[DFT (r2SCAN)] Ti5InGa4 [P4/mmm, no. 123]: interband contribution to ε_2 at 0.5 eV = 41, interband contribution to ε_2 at 0.75 eV = 21, interband contribution to ε_2 at 1 eV = 23, interband contribution to ε_2 at 1.25 eV = 23, interband contribution to ε_2 at 1.5 eV = 20, interband contribution to ε_2 at 2 eV = 17
[DFT (r2SCAN)] YRh4ZnGa2 [P4/mmm, no. 123]: interband contribution to ε_2 at 0.5 eV = 25, interband contribution to ε_2 at 0.75 eV = 24, interband contribution to ε_2 at 1 eV = 23, interband contribution to ε_2 at 1.25 eV = 22, interband contribution to ε_2 at 1.5 eV = 24, interband contribution to ε_2 at 2 eV = 20
[DFT (r2SCAN)] Ni2In-type MnCoSi [P63/mmc]: interband contribution to ε_2 at 0.5 eV = 80, interband contribution to ε_2 at 0.75 eV = 52, interband contribution to ε_2 at 1 eV = 29, interband contribution to ε_2 at 1.25 eV = 27, interband contribution to ε_2 at 1.5 eV = 32, interband contribution to ε_2 at 2 eV = 21
[DFT (r2SCAN)] Au2PdAl [Fmmm, no. 69]: interband contribution to ε_2 at 3 eV = 10, interband contribution to ε_2 at 5 eV = 6.3
[DFT (r2SCAN)] ZrTi3Rh2 [P4mm]: interband contribution to ε_2 at 3 eV = 15, interband contribution to ε_2 at 5 eV = 9.8
[DFT (r2SCAN)] Sc3Mg2Ag4 [P-3m1]: interband contribution to ε_2 at 3 eV = 8.5, interband contribution to ε_2 at 5 eV = 7.1
[r2SCAN+rVV10] ThPo2Cl2 [C2/m, no. 12]: interband contribution to ε_2 at 3 eV = 4.5, interband contribution to ε_2 at 5 eV = 4.2
[DFT (r2SCAN)] BaAg4Al9 [I4/mcm, no. 140]: interband contribution to ε_2 at 3 eV = 14, interband contribution to ε_2 at 5 eV = 3.3
[DFT (r2SCAN)] Y3Zn9In2 [Immm]: interband contribution to ε_2 at 3 eV = 13, interband contribution to ε_2 at 5 eV = 7.5
[DFT (r2SCAN)] YAgGe [P-62m, no. 189]: interband contribution to ε_2 at 3 eV = 21, interband contribution to ε_2 at 5 eV = 7.0
[DFT (r2SCAN)] CuAu4Zn5 [P4/mmm, no. 123]: interband contribution to ε_2 at 0.5 eV = 83, interband contribution to ε_2 at 0.75 eV = 33, interband contribution to ε_2 at 1 eV = 13, interband contribution to ε_2 at 1.25 eV = 7.3, interband contribution to ε_2 at 1.5 eV = 5.3, interband contribution to ε_2 at 2 eV = 8.1
[DFT (r2SCAN)] ScHfPt4Al2 [P-6m2, no. 187]: interband contribution to ε_2 at 3 eV = 16, interband contribution to ε_2 at 5 eV = 8.2
[DFT (r2SCAN)] La6RuRhIr2 [R3, no. 146]: interband contribution to ε_2 at 0.5 eV = 41, interband contribution to ε_2 at 0.75 eV = 30, interband contribution to ε_2 at 1 eV = 26, interband contribution to ε_2 at 1.25 eV = 23, interband contribution to ε_2 at 1.5 eV = 23, interband contribution to ε_2 at 2 eV = 18
[r2SCAN+rVV10] PtBi2 [P31m]: interband contribution to ε_2 at 0.5 eV = 83, interband contribution to ε_2 at 0.75 eV = 43, interband contribution to ε_2 at 1 eV = 47, interband contribution to ε_2 at 1.25 eV = 45, interband contribution to ε_2 at 1.5 eV = 34, interband contribution to ε_2 at 2 eV = 32
[DFT (r2SCAN)] VMo4Cr [P4/mmm, no. 123]: interband contribution to ε_2 at 3 eV = 23, interband contribution to ε_2 at 5 eV = 18
[DFT (r2SCAN)] Ca2Pd [P-62m, no. 189]: interband contribution to ε_2 at 0.5 eV = 51, interband contribution to ε_2 at 0.75 eV = 49, interband contribution to ε_2 at 1 eV = 44, interband contribution to ε_2 at 1.25 eV = 27, interband contribution to ε_2 at 1.5 eV = 17, interband contribution to ε_2 at 2 eV = 10
[DFT (r2SCAN)] MgZrRuRh [P4mm]: interband contribution to ε_2 at 3 eV = 16, interband contribution to ε_2 at 5 eV = 12
[DFT (r2SCAN)] Pt5Zn4Ga [P4/mmm, no. 123]: interband contribution to ε_2 at 0.5 eV = 32, interband contribution to ε_2 at 0.75 eV = 17, interband contribution to ε_2 at 1 eV = 13, interband contribution to ε_2 at 1.25 eV = 16, interband contribution to ε_2 at 1.5 eV = 13, interband contribution to ε_2 at 2 eV = 12
[DFT (r2SCAN)] Sc2Cu2P3 [C2/m]: interband contribution to ε_2 at 0.5 eV = 12, interband contribution to ε_2 at 0.75 eV = 18, interband contribution to ε_2 at 1 eV = 22, interband contribution to ε_2 at 1.25 eV = 19, interband contribution to ε_2 at 1.5 eV = 19, interband contribution to ε_2 at 2 eV = 20
[DFT (r2SCAN)] YScHf2P4 [P2/m]: interband contribution to ε_2 at 3 eV = 11, interband contribution to ε_2 at 5 eV = 9.7
[DFT (r2SCAN)] Sr3IrCu [Pmmn, no. 59]: interband contribution to ε_2 at 3 eV = 9.7, interband contribution to ε_2 at 5 eV = 3.0
[DFT (r2SCAN)] V10Si6B [P-31m]: interband contribution to ε_2 at 3 eV = 13, interband contribution to ε_2 at 5 eV = 8.7
[r2SCAN+rVV10] inverse perovskite La3SnN: interband contribution to ε_2 at 0.5 eV = 11, interband contribution to ε_2 at 0.75 eV = 23, interband contribution to ε_2 at 1 eV = 22, interband contribution to ε_2 at 1.25 eV = 18, interband contribution to ε_2 at 1.5 eV = 8.4, interband contribution to ε_2 at 2 eV = 13
[DFT (r2SCAN)] HfRu4Ga3 [Pmmm]: interband contribution to ε_2 at 3 eV = 16, interband contribution to ε_2 at 5 eV = 11